Calculated properties

A (101) slab of TiRu₃Al₂ (#123) (slab thickness = 11.4 Å) was studied in PBEsol, where its density of states within about 0.2 eV of the Fermi level equals 0.641 states/eV per atom.

The (110) surface of TaPd5Al4 (P4/mmm) (8.4 Å film) was studied in r2SCAN, where its density of states within about 0.2 eV of the Fermi level equals 0.466 states/eV per atom.

Within HISS, an atomically thin sheet of 2H-NbTe₂ (3L) is found to have a density of states within about 0.2 eV of the Fermi level of 0.776 states/eV per atom.

The (110) surface of In2GaSb3 (C2/m) (8.6 Å film) was studied in v2-sregTM (remark: doubtful), where its density of states within about 0.2 eV of the Fermi level equals 0.340 states/eV per atom.

Within r2SCAN, a (100) slab of HfGaAl (#129) (slab thickness = 7.7 Å) is found to have a density of states within about 0.2 eV of the Fermi level of 0.522 states/eV per atom.

The (101) surface of Hf2Ti4In2C (I4/mmm) (14.7 Å film) was studied in PBEsol, where its density of states within about 0.2 eV of the Fermi level equals 1.128 states/eV per atom.

Within WC, a (111) thin film of YbIn₃ (approximately 8 Å thick, with Pb on the outermost In sites) (remark: doubtful) is found to have a density of states within about 0.2 eV of the Fermi level of 0.703 states/eV per atom.

A (100) film of Hf4Ru3Ir (about 11 Å thick ({110} on the underlying cubic axes), with Fe for the outermost Ru) was studied in r2SCAN, where its density of states within about 0.2 eV of the Fermi level equals 0.350 states/eV per atom, its spin polarisation near the Fermi level equals -19.15 % and its largest spin moment on one atom equals 2.523 μB.

Within LDA, a (001) slab of LaZr₈ (#139) (slab thickness = 9.0 Å) (remark: doubtful) is found to have a density of states within about 0.2 eV of the Fermi level of 1.840 states/eV per atom.

Within N12, a (10-10) slab of C14 Laves phase BaMg₂ (slab thickness = 17.0 Å) is found to have a density of states within about 0.2 eV of the Fermi level of 0.907 states/eV per atom.

A (100) slab of Ti₂RhSi₂ (#127) (slab thickness = 9.1 Å) was studied in r2SCAN, where its density of states within about 0.2 eV of the Fermi level equals 0.525 states/eV per atom.

A (010) slab of Sc₃SbSe₂ (#15) (slab thickness = 17.6 Å) was studied in r2SCAN, where its density of states within about 0.2 eV of the Fermi level equals 0.573 states/eV per atom.

Within rVV10, an atomically thin sheet of NbMoSe₄ (#12) (3L) is found to have a density of states within about 0.2 eV of the Fermi level of 0.665 states/eV per atom.

A (010) slab of Ni₃AgSn₂Bi (#8) (slab thickness = 4.2 Å) was studied in HISS, where its density of states within about 0.2 eV of the Fermi level equals 0.506 states/eV per atom.

A (110) slab of Ni₄CuSn (#12) (slab thickness = 13.0 Å) was studied in vdW-DF, where its density of states within about 0.2 eV of the Fermi level equals 1.123 states/eV per atom.

A (101) slab of Hf₂Rh₂Au (#127) (slab thickness = 10.3 Å) was studied in BEEF-vdW (remark: doubtful), where its density of states within about 0.2 eV of the Fermi level equals 0.647 states/eV per atom.